With r2SCAN, we obtain for RhNiCu2 (11-20) [R-3m] (film 7.7 angstroms in thickness) an avg. NN distance rNN of 2.433 Å, a distance between the top and bottom atomic planes of the slab of 6.475 Å and a smallest interatomic separation of 2.317 Å.